DFT results

EuAg2 intermetallic [Imma] was studied in r²SCAN, where its bulk modulus equals 52 GPa.
K3Ti(O2)2F3 [Cmcm] was studied in r²SCAN, where its bulk modulus equals 40 GPa.